At the r2SCAN level, a neutral Zn vacancy in Cd3ZnS2Se2 in P1 (32-atom cell, from the pure elements) (remark: doubtful: it includes the strain energy of another functional's geometry) shows an E$_{f}$ of 4.09 eV.

According to PBE+D3(BJ)-ATM, Ti4HfRuC2N4 in C2 (remark: doubtful) has an electronic DOS in a window of about ±0.4 eV centered on the Fermi energy of 0.518 states/eV per atom.

According to HSE06@PBE, the (010) surface of GaAlAs2 in Cm (4.0 Å film) has a computed band gap of 2.37 eV.

At the HSE06@PBE level, Zn3GaAlN4 in Cc shows a computed band gap of 2.05 eV.